DFT results

1. monoclinic Mg2Rb2Te3 (C2/c, monoclinic): r2SCAN+rVV10 bulk modulus 22 GPa
2. tetragonal BiLa2Te (I4_1/amd, tetragonal): r2SCAN+rVV10 bulk modulus 57 GPa
3. Li4NiSb2O8 (P21/c): r2SCAN+U bulk modulus 43 GPa
4. monoclinic Al2Ge2O7 (C2/c, monoclinic): DFT (PBEsol) bulk modulus 109 GPa
5. K2AgP (Cmcm): DFT (r2SCAN) bulk modulus 25 GPa
6. triclinic MoO12Se3Y2 (P-1, triclinic): r2SCAN+rVV10 bulk modulus 89 GPa
7. CaCu6Ge2 (P4/mmm): DFT (PBEsol) bulk modulus 107 GPa
8. hexagonal Nb3Se4 (P6_3/m, hexagonal): DFT (LDA) bulk modulus 92 GPa
9. cubic HfNi5 (F-43m, cubic): DFT (r2SCAN) bulk modulus 205 GPa
10. monoclinic FeGeMn4 (C2/m, monoclinic): DFT (r2SCAN) bulk modulus 92 GPa
11. tetragonal LiSe4Sn3 (I4/mmm, tetragonal): r2SCAN+rVV10 bulk modulus 56 GPa
12. MgCd2Se3 (Cmc21): r2SCAN+rVV10 bulk modulus 53 GPa